Formula; Symmetry; System; Functional; Work function [eV]
intermetallic Rh4Ni; I4/m; (101) slab, 9.4 Å slab; r²SCAN-L; 4.6